transition-state theory on rev-vdW-DF2//r2SCAN+rVV10 predicts that the reaction O-H* + MoO2Cl2 → O-MoO2Cl* + HCl on TiN(111), with a full layer of O in the places of the next N, and H on one O in three (0.93 nm² cell, gas at 10 Pa) (remark: not checked against measurements) has a Arrhenius activation energy of desorption of the gaseous product (250 °C) of 0.40 eV and a log10 of the rate constant of desorption of the gaseous product in s⁻¹ (250 °C) of 11.3.

HSE06 on r2SCAN+rVV10 geometries predicts that a freestanding Hf0.5Zr0.5O2 membrane with (100) faces and 2 cation layers, derived from the polar oIII polymorph (Pca2_1) (c-axis polarization, plane-by-plane Hf/Zr alternation, top and bottom each with 2 × (2 F in place of one O) per 26 Å² cell) (remark: not checked against measurements) has a surface energy (mean of both faces, relative to the crystal and free HF and H2O at 0 K) of -1.09 J/m², an energy relative to the bulk monoclinic (P21/c) phase and free HF and H2O at 0 K of -803.9 meV per cation, an energy of the crystal that it was cut from relative to the bulk monoclinic (P21/c) phase of 66.5 meV per cation and a vacuum level at the polarization's positive face minus that at its negative face of 0.05 eV.

r2SCAN+rVV10 gives Mg-substituted m-phase Hf0.5Zr0.5O2 (P21/c) with a Mg cation fraction of 9.38% and a compensating O-vacancy fraction of 4.69% (unstressed, disorder represented by a single Zr15Hf14Mg3O61 quasirandom cell) (remark: not checked against measurements) a Hill bulk modulus of 191 GPa and a Hill shear modulus of 88 GPa.

harmonic transition-state theory on r2SCAN+rVV10//rev-vdW-DF2 gives the reaction CH3NCH2* + O* → CH3NCH* + OH* on the Mo(110) surface (remark: the same calculation in rev-vdW-DF2 missed its lab check on barriers; a lower path, on which other bonds change too, may exist) a log10 of the forward rate constant in s⁻¹ (200 °C, per site at unit coverages) of -2.8, a log10 of the forward rate constant in s⁻¹ (300 °C, per site at unit coverages) of -0.1, a log10 of the forward rate constant in s⁻¹ (400 °C, per site at unit coverages) of 1.9 and a log10 of the backward rate constant in s⁻¹ (300 °C, per site at unit coverages) of 3.3.

DFT (LDA) gives tetragonal P42/nmc HfO2 with Al substituting 6.25% of the cation sites and charge-compensating vacancies on 1.56% of the O sites (film constrained in plane to the (001) net of the polar phase, biaxially strained by +3%, own lowest-energy orientation, alloy modeled by one Hf30Al2O63 SQS) (remark: not checked against measurements; the tetragonal cell is distorted, and is tetragonal only on average) a mean optical permittivity of 4.91.

r2SCAN ΔSCF on r2SCAN+rVV10 geometries gives an F atom (bonded to Al of the surface; accepting an H bond from N) of reacted XeF2 (split into Xe (with no bond to the surface), F (with no bond to the surface) and F (on Al)) on AlN(0001), with NH2 on three in four of the top Al atoms and NH3 on the rest (coverage 1.00 per nm²) (remark: its lab check passed, but had no case like this; the slab has an unscreened polarization field; the slab's own field lowers the top's lines by roughly 0.55 eV against the substrate's; other products may be lower) a core-level F 1s binding energy (from the vacuum level of the adsorbate-free surface, calibrated to one measured line) of 688.81 eV.

DFT-r2SCAN predicts that an In atom (bonded to 6 O; 2.71 Å from the defect) at interstitial H (charge -1; as a hydroxyl; nearest metals Ga at 2.4 Å, Zn at 2.5 Å, Zn at 2.6 Å, In at 2.7 Å and In at 2.8 Å) in a-InGaZnO4 (cooling rate 3 K/ps) (remark: not checked against measurements; a learned potential made the glass; metals trap two of the electrons, and in HSE06 such forms are almost never as stable as charge +1; includes a lasting rearrangement of the glass; without the cell's charged background, about 0.2 eV higher per unit of positive charge; with the core hole its sign may differ) has an initial-state In 1s binding-energy shift (relative to its element's mean in the defect-free film) of -0.21 eV and an initial-state In 1s binding-energy shift (relative to the same atom without the defect) of -0.04 eV.

DFT-r2SCAN gives amorphous oxide of indium, silicon and zinc, metal atomic ratio 3:1:2 (remark: a learned potential made the glass; not checked against measurements; sensitive to soft modes) an ionic part of the static dielectric constant of 9.7.

DLPNO-CCSD(T)/CBS//B3LYP-D4 plus ωB97M-V/SMD solvation gives the aqueous oxidation of the Ge-H bond of GeH2(SiH3)-H (a cluster model of SiGe) by HO2⁻ (3 further explicit waters, etchant at 1 mol/L, one-step oxidation) (remark: this method missed its lab check) a Gibbs energy of the reactant complex relative to the separated reactants (25 °C) of 33.7 kJ/mol, a Gibbs energy of the transition state relative to the separated reactants (Ge-O forms, H-O forms, Ge-H breaks and O-O breaks, 25 °C) of 112.5 kJ/mol and a Gibbs energy of the product complex relative to the separated reactants (25 °C) of -342.3 kJ/mol.

DFT-r2SCAN gives hcp Ru (11-21)[1-100] symmetric tilt grain boundary containing Co (solute replacing Ru at 0.7 Å from the GB plane, coverage of 1 atom per 0.84 nm²) (remark: this method missed its lab check) a segregation energy from a substitutional site in bulk Ru (negative if bound) of -0.39 eV.

LC-ωPBE-D3(BJ)/SMD//B3LYP-D4 gives the cleavage of the Ge–O bond by HCl in water for the Ge(OH)F2-OGe(OH)3 cluster model of GeO2 (3 extra explicit H2O, [preassociated etchant] = 1 M, associative mechanism) (remark: this method missed its lab check; the change with temperature is unreliable) a log10 of the Eyring rate per bond in s⁻¹ (80 °C, 1 mol/L of preassociated etchant) of 8.5.

ωB97X-D3(BJ) predicts that gaseous BHI (name: hydridoiodoboron) has a Hirshfeld charge on the B atom of 0.04 e, a Hirshfeld charge on the H atom of -0.04 e, a Hirshfeld charge on the I atom of 0.00 e, a Hirshfeld spin population on the B atom of 0.77, a Hirshfeld spin population on the H atom of 0.07 and a Hirshfeld spin population on the I atom of 0.16.

ωB97M-V//ωB97X-D3(BJ) gives an intermediate formed when BCl3 undergoes gas-phase ligand exchange with AlI3 to yield BCl2I and AlClI2 (spin multiplicity 1, containing both the breaking and the forming bonds) (remark: not checked against measurements) an enthalpy at 298 K relative to the separated reactants of -12.5 kJ/mol.

HSE06 on r2SCAN geometries gives the Shockley partial of 30° character in cubic C (carbon) (Fd-3m, no. 227) (Burgers vector 1/6⟨112⟩, line along ⟨110⟩, glide plane (111), core structure: glide set, with its core atoms paired along the line, dipole array with cores 11 Å apart) (remark: not checked against measurements) a line energy (core, elastic and stacking fault parts) of 1.594 eV/Å.

one-shot HSE06 on r2SCAN+rVV10 orbitals and geometries gives a free-standing (101) film of 8 cation layers cut from polar orthorhombic (Pca21) ZrO2 (polar axis c, at -3% biaxial strain, bare, faces named by its polarization as cut) (remark: not checked against measurements; the film left that phase as it relaxed, and what it became depends on the search) an excess energy per surface area (mean of both faces, relative to the equally strained crystal) of 1.568 J/m² and an energy relative to the bulk monoclinic (P21/c) phase without strain of 561.2 meV per cation.

r2SCAN ΔSCF on r2SCAN+rVV10 geometries predicts that an N atom (bonded to 2 C and Zr; accepting an H bond from O; one of 4 alike) of intact adsorbed Zr(NMe2)4 on OH- and H-passivated Si(100)-2×1 (one of each per dimer, OH lining one side of the row and H the other) (coverage = 0.85/nm2) (remark: not checked against measurements; at best metastable, as a reacted form is lower) has a core-level N 1s binding-energy shift (relative to N bonded to 2 C and Zr in gaseous Zr(NMe2)4) of -0.82 eV, an initial-state part of the N 1s shift (relative to N bonded to 2 C and Zr in gaseous Zr(NMe2)4) of 0.26 eV and a final-state (screening) part of the N 1s shift (relative to N bonded to 2 C and Zr in gaseous Zr(NMe2)4) of -1.08 eV.

r2SCAN+rVV10 on rescaled rev-vdW-DF2 geometries gives the Al-terminated Al3Ti(110) slab with P substituted at one Al site 1.1 Å below the surface (remark: the same calculation in rev-vdW-DF2 missed its lab check on pure metals) a substitution energy (P taken from gaseous PH3 minus 3/2 H2, Al returned to solid Al) of -0.61 eV and a segregation energy (from the like site 4.0 Å deep, negative if this site is favored) of 0.23 eV.

LDA on PBEsol geometries gives randomly distributed Cl_C substitutional defects in hexagonal WC (tungsten monocarbide) (P-6m2, no. 187) (C-site fraction 24%, overall site fraction 11.8/100) a density of states at the Fermi level of 0.39 states/(eV atom).

r2SCAN+rVV10 gives a free-standing (11-20) film of 10 cation layers cut from wurtzite (P63mc) GaN (with 1 NH3 taken up on each face per 29 Å² cell) (remark: not checked against measurements; sensitive to the arrangement of H) a magnitude of the difference between its faces' vacuum levels of 0.00 eV and a change in ionisation energy from the bare film (from the bulk band edge, mean of both faces) of -0.65 eV.

PBEsol on r2SCAN geometries gives slip by 1/3[2-1-10] on (01-11) in ZrB2 (P6/mmm) (between atomic planes 1.45 Å apart) (remark: not checked against measurements) a unstable stacking fault energy (relaxed only along the normal) of 4322 mJ/m².

DFT-r2SCAN predicts that cubic Ir (iridium) (Fm-3m, no. 225) (tensile axis [111], superimposed isotropic tension held at 2 GPa, remaining stresses relaxed, with the hydrostatically expanded crystal as the stress and strain reference) (remark: past the first instability in r2SCAN) has a lowest phonon frequency (over a small supercell's wavevectors without the translations, negative if imaginary, at 7.5% tensile strain) of -0.45 THz and a lowest phonon frequency (over a small supercell's wavevectors without the translations, negative if imaginary, at 12.5% tensile strain) of -2.62 THz.

HISS gives oxygen vacancy near the a-SiO2/a-InGaZnO4 interface (model 2) (1.3 Å into the amorphous InGaZnO4 from interface 2, total charge 0, reaction: the O vacancy + H2 → 2 H on its cations) (remark: one path at one site in one model; an end point may not be fully relaxed; more than one step, with one saddle converged; not checked against measurements) a reverse barrier of 1.56 eV.

r2SCAN+rVV10 gives tetragonal (P42/nmc) Hf0.5Zr0.5O2 with Sc on 6.25% of the cation sites, compensating vacancies on 1.56% of the O sites and uncompensated vacancies on 1.56% of the O sites (stress-free, one quasi-random Hf15Zr15Sc2O62 cell) an effective coordination number of Sc of 6.3, a mean bond length of Sc of 2.153 Å, an effective coordination number of Hf of 6.6, a mean bond length of Hf of 2.130 Å, an effective coordination number of Zr of 6.6 and a mean bond length of Zr of 2.157 Å.

LAK on r2SCAN geometries predicts that an O atom (bonded to 1 In and 3 Zn at 1.94 to 2.09 Å) in amorphous In-Zn oxide (In:Zn = 1:3) (defect-free, quenched sample 4) (remark: such values missed their lab check; a learned potential made the glass; the sign means little, as η is near 1) has a quadrupole coupling C_Q of ¹⁷O of -1.66 MHz.

r2SCAN+rVV10 predicts that the reaction Al(CH3)3(g) → Al(CH3)2* + CH3* (dissociative adsorption; Al(CH3)2 goes to the C atom and CH3 to the Si atom) at two bonded surface atoms (bare Si and bare C) on otherwise hydrogen-covered 4H-SiC(11-20) (periodic surface cell, 1.07 nm²) (remark: not checked against measurements) has an adsorption energy before reaction (negative if bound) of -0.90 eV and a reaction energy (from the separated reactants to the product) of -3.30 eV.

HSE06 + Boltzmann transport with a constant mean free path predicts that cubic SrPb3 (Pm-3m, no. 221) (DFT-r2SCAN optimised crystal structure) (remark: the same calculation in r2SCAN missed its lab check; the lattice has imaginary phonons at 295 K in one or more functionals) has an ordinary weak-field Hall coefficient at 295 K (negative if electron-like) of -27.0 ×10⁻¹⁰ m³/C.

ωB97M-V/SMD//B3LYP-D4 with 12 explicit outer waters and a learned potential's vibrations predicts that the aqueous conversion of [Hf(C6H5O7)(OH)2(H2O)2]⁻ (capped trigonal prismatic, singlet, ligand bound by 1 alcohol O and 2 carboxyl O, protonated at carboxyl O) to [Hf(C6H5O7)(OH)2(H2O)3]⁻ (dodecahedral, singlet, ligand bound by 1 alcohol O and 2 carboxyl O, protonated at carboxyl O) (balanced by liquid water; ligand, in any protonation state: citrate) (remark: not checked against measurements; unsure by about 10 kJ/mol) has a standard Gibbs energy change at 25 °C of 4.0 kJ/mol.

rev-vdW-DF2 gives the reaction Ni(cyclo[C(CHCH3)CHCHCHCH])(EtCp)* → Ni(EtCp)* + cyclo[C(CHCH3)CHCHCHCH]* on Si-terminated NiSi2(111) (remark: this method missed its lab check) an activation barrier from the adsorbed reactant of 0.16 eV.

TASK on r2SCAN geometries gives ZnO (P63mc) at a doping level of 2.6×10²¹ cm⁻³ (6.25% substitution of Zn by In) (neutral dopants on a regular lattice, r2SCAN cell of the dopant-free crystal, SOC off) (remark: the same calculation in HSE06 missed its lab check) a rise of the absorption edge (undoped host with as many electrons in rigid bands) of 1.948 eV, an optical effective mass (undoped host with as many electrons in rigid bands) of 0.559 m_e and a unscreened plasma energy (undoped host with as many electrons in rigid bands) of 2.55 eV.

TASK gives an O vacancy with Mg in place of Hf beside it near the interface of amorphous HfO2 on amorphous In2O3 (at a depth of 0.0 Å in amorphous HfO2 from interface 1) (remark: one site in one model; shallow levels aren't counted) a stable charge with the Fermi level at the VBM of amorphous In2O3 of 2 e and a stable charge with the Fermi level at the CBM of amorphous In2O3 of 0.00 e.

PBE0-D3(BJ)/SMD//B3LYP-D4 gives aqueous-phase scission of the hafnium–oxygen bond in Hf(OH)3-OHf(OH)3 (a molecular model for HfO2) by the HF2⁻ ion (1 M etchant, 3 more waters treated explicitly, bond from the metal to the incoming group forms first) (remark: this method missed its lab check; includes the metal's uptake of water; the metal may hold too few waters; forms with a further bridge, which can be much lower, were left out) a Gibbs energy of the third intermediate relative to the separated reactants (with the bond whole and a new group other than water on the metal, 25 °C) of -137.2 kJ/mol, a Gibbs energy of the fourth transition state relative to the separated reactants (Hf-O breaks, 25 °C) of -93.9 kJ/mol and a Gibbs energy of the product complex relative to the separated reactants (25 °C) of -100.9 kJ/mol.

r2SCAN with half a core hole predicts that an O atom (neighbours Ga at 1.90 Å (which has 4 O), Ga at 2.04 Å (5 O), Zn at 2.05 Å (4 O); 2.38 Å from the defect) at an O vacancy (charge +2; the missing O was bonded to 2 In, 1 Ga and 1 Zn; nearest metals In at 2.1 Å, Ga at 2.2 Å, Zn at 2.5 Å, Zn at 3.6 Å and In at 3.6 Å) in amorphous In-Ga-Zn oxide (In:Ga:Zn = 1:3:2) (remark: such values missed their lab check; a learned potential made the glass) has a shift of the onset of the O K-edge absorption (relative to the same atom without the defect) of -0.32 eV and a shift of the centroid of the O K-edge absorption (relative to the same atom without the defect) of -0.78 eV.